Simulation summary

Q: What does rev-vdW-DF2 give for an ordered monolayer of the thiol C6HF5S (R-SH → RS* + ½ H2, R = pentafluorophenyl) on clean copper (111) surface (2-molecule cell, 3.64 molecules/nm²) (remark: without the metal adatoms that real thiolates bind)?
A: The average number of bonds between adsorbate and surface, Nb is 3 per molecule and the average S–Cu bond length (molecule–surface) is 2.35 Å.

Q: What does r²SCAN give for the W/W2N/W sandwich with bcc (110) leads and ~10 Å of melt-quenched W2N (3 small samples computed, value for the lowest in energy, bottom layer written first and top layer last, close-packed atomic rows parallel) (remark: this method missed its lab check; a learned potential made the glass; the film has reacted with the leads)?
A: The rigid work of separation at the weakest rigid cut is 5.65 J m⁻², the relaxed work of separation at the weakest rigid cut is 3.19 J m⁻², the rigid work of adhesion of the bottom W/W2N interface is 6.51 J m⁻² and the rigid work of separation between the W2N and the upper W is 6.98 J m⁻².